Calculated properties

When Ca3LaMg8 (R3m, rhombohedral) is calculated with DFT (r2SCAN), the shear modulus is 22.4 GPa, the Young's modulus is 54.9 GPa, the Poisson ratio is 0.22, the density is 2.22 g/cm³, the hydrostatic bulk modulus is 33.0 GPa and the universal anisotropy index is 0.35.
We ran DFT (r2SCAN) on La6Ni3Zn (P2_1/m, monoclinic) and found that its magnetisation is 0.025 T and its spin polarisation at Fermi level is 5 %.
We ran DFT (r2SCAN) on CrAl5 (R-3c, rhombohedral) and found that its states at the Fermi level is 0.32 per eV per atom.
When Sr5As2P6 (C2/m) is calculated with hybrid DFT (HSE06), the calculated band gap is 1.70 eV.
We ran DFT (r2SCAN) on V4MoCr3 (Pmmm) and found that its absorption of a small sphere in water (400 to 700 nm) is 8.1 μm²/μm³ and its absorption of a small sphere in water (700 to 1350 nm) is 5.4 μm²/μm³.
When Rb2TmInI6 (R-3, rhombohedral) is calculated with r2SCAN+rVV10, the electron density of states mass is 1.5 m_e, the effective density of conduction states at 300 K is 4.5e+19 per cm³, the distance to the next conduction band is 0.31 eV, the hole mass is 1.3 m_e, the hole density of states mass is 2.8 m_e and the effective density of valence states at 300 K is 1.2e+20 per cm³.
When Cs2TiP4O13 (P-1, triclinic) is calculated with DFT (r2SCAN), the electrons per atom (filled shells, Cs 5p) is 6.0, the band centre from the valence band top (filled shells, Cs 5p) is -5.33 eV, the electrons per atom (filled shells, Ti 3d) is 1.9, the band centre from the valence band top (filled shells, Ti 3d) is -3.97 eV, the electrons per atom (filled shells, P 3p) is 1.1 and the band centre from the valence band top (filled shells, P 3p) is -5.37 eV.
We ran DFT (r2SCAN) on Sc2GaSn3 (I4_1/amd, tetragonal) and found that its unscreened plasma energy of free electrons is 4.56 eV, its least unscreened plasma energy over polarisations is 2.93 eV, its lowest plasmon is 14.49 eV, its plasmonic quality −ε1/ε2 at 633 nm is 0.21, its sunlight absorbed by an opaque piece is 35 % and its daylight through a 10 nm film is 21 %.
We ran DFT (r2SCAN) on CuAg5 (P4/mmm, tetragonal) and found that its interband ε2 (0.5 eV) is 17, its interband ε2 (0.75 eV) is 4.0, its interband ε2 (1 eV) is 1.6, its interband ε2 (1.25 eV) is 0.85, its interband ε2 (1.5 eV) is 0.51 and its interband ε2 (2 eV) is 0.51.
When Cs3PdPb4 (Pmmn) is calculated with DFT (r2SCAN), the field gradient Vzz (Pd) is -3.55 ×10²¹ V/m², the field gradient's asymmetry (Pd) is 0.52, the quadrupole coupling size (Pd) is 56.7 MHz and the highest NQR line (Pd) is 16.2 MHz.
We ran r2SCAN+rVV10 on Ca2AcPaSb4 (P2/m) and found that its hole mass (at 7° from [101]) is 0.20 m_e, its hole mass (along b) is 0.95 m_e and its hole mass (at 9° from [10−1]) is 2.5 m_e.
When PdAg4Au5 (P-1, triclinic) is calculated with DFT (r2SCAN), the states at Fermi level with spin-orbit coupling is 0.28 per eV per atom.
When AgHgPuO5 (C2/c, monoclinic) is calculated with hybrid DFT (HSE06), the calculated band gap is 1.86 eV.
When KNaPrNbO5 (P4/nmm, tetragonal) is calculated with r2SCAN shifted to the HSE06 gap (remark: 4f levels left out), the onset of direct absorption at 1 per μm is 5.68 eV, the calculated onset above band gap is 0.87 eV, the onset of direct absorption at 10 per μm is 5.80 eV, the direct absorption at 589 nm is 0.00 per μm and the efficiency of an ideal solar cell 0.5 μm thick by direct absorption is 0.0 %.
We ran r2SCAN+rVV10 on La4ScTe5 (I4/mmm, tetragonal) and found that its states at Fermi level with spin-orbit coupling is 0.70 per eV per atom.
We ran DFT (r2SCAN) on Ti6Pd5Pt (Immm) and found that its log moment slope with log volume is 0.91 and its hydrostatic bulk modulus is 171 GPa.
When WRh2Ir (Cmcm, orthorhombic) is calculated with DFT (r2SCAN), the unscreened plasma energy of free electrons is 4.69 eV, the least unscreened plasma energy over polarisations is 4.21 eV, the sunlight absorbed by an opaque piece is 38 %, the daylight through a 10 nm film is 8 %, the width of hyperbolic range is 0.00 eV and the mean interband ε2 from 800 to 2500 nm is 39.
We ran DFT (r2SCAN) on GdCmS3 (Pnma, orthorhombic) and found that its largest spin moment within a sphere is 6.97 μB and its best other order less best altermagnet is -1.6 meV per magnetic atom.
When BaCaN (P3m1, trigonal) is calculated with r2SCAN+rVV10, the mean Bader basin volume (Ba) is 33.4 Å³, the mean Bader basin volume (Ca) is 31.1 Å³ and the mean Bader basin volume (N) is 21.4 Å³.
We ran DFT (r2SCAN) on Ag6In2Al (C2/c, monoclinic) and found that its field gradient Vzz (In) is -5.02 ×10²¹ V/m², its field gradient's asymmetry (In) is 0.29, its quadrupole coupling size (In) is 93.6 MHz, its highest NQR line (In) is 15.5 MHz, its field gradient Vzz (Al) is -1.14 ×10²¹ V/m² and its field gradient's asymmetry (Al) is 0.77.
When La8As3PS4 (R-3m, rhombohedral) is calculated with r2SCAN+rVV10, the shear modulus is 45.7 GPa, the Young's modulus is 115 GPa, the Poisson ratio is 0.26, the density is 5.72 g/cm³, the hydrostatic bulk modulus is 79.3 GPa and the universal anisotropy index is 1.2.
We ran r2SCAN+U+rVV10 on Cs3Mn2Cl7 (I4/mmm, tetragonal) and found that its calculated band gap is 4.70 eV.
When Ti8FeCo2 (C2/m) is calculated with DFT (r2SCAN), the absorption of a small sphere in water (400 to 700 nm) is 9.5 μm²/μm³ and the absorption of a small sphere in water (700 to 1350 nm) is 3.5 μm²/μm³.
We ran DFT (r2SCAN) on TaVGeC (P63mc) and found that its absorption of a small sphere in water (400 to 700 nm) is 13 μm²/μm³ and its absorption of a small sphere in water (700 to 1350 nm) is 4.9 μm²/μm³.
We ran hybrid DFT (HSE06) on RhSbO4 (Cmmm) and found that its calculated least direct gap is 1.03 eV, its calculated band gap with spin-orbit coupling is 1.11 eV and its calculated least direct gap with spin-orbit coupling is 1.11 eV.
We ran DFT (r2SCAN) on SrAlSiH (P3m1, trigonal) and found that its electrons per atom (filled shells, Al 3p) is 2.2, its band centre from the valence band top (filled shells, Al 3p) is -3.67 eV, its electrons per atom (filled shells, Si 3p) is 3.6, its band centre from the valence band top (filled shells, Si 3p) is -1.78 eV, its electrons per atom (filled shells, H 1s) is 1.3 and its band centre from the valence band top (filled shells, H 1s) is -4.65 eV.
When YAlSe3 (Ama2, orthorhombic) is calculated with r2SCAN+rVV10, the electrons per atom (filled shells, Y 4d) is 1.7, the electrons per atom (filled shells, Al 3p) is 1.6, the electrons per atom (filled shells, Se 4p) is 4.7 and the band centre from the valence band top (filled shells, Se 4p) is -1.79 eV.
We ran DFT (r2SCAN) on Ba2Pd6AuP (C2/m, monoclinic) and found that its nearest neighbours (Pd–P) is 2.29 Å, its nearest neighbours (Pd–Au) is 2.72 Å and its nearest neighbours (Ba–Pd) is 3.20 Å.
We ran r2SCAN+rVV10 on C12H14Cl2N6O4 (P-1) and found that its hole mass (at 13° from the normal to the ab plane) is 18 m_e.
When Na2Y3AgSe6 (C2/m) is calculated with r2SCAN+rVV10, the hole mass (at 13° from [10−1]) is 0.52 m_e, the hole mass (at 13° from [101]) is 0.90 m_e and the hole mass (along b) is 0.93 m_e.
We ran DFT (r2SCAN) on Cu5Ga4 (P-1, triclinic) and found that its mean Bader charge (Cu) is -0.10 e and its mean Bader charge (Ga) is 0.12 e.
We ran r2SCAN+rVV10 on C9H10O2 (P2_1, monoclinic) and found that its mean Bader basin volume (C) is 10.0 Å³, its mean Bader basin volume (H) is 6.1 Å³ and its mean Bader basin volume (O) is 16.9 Å³.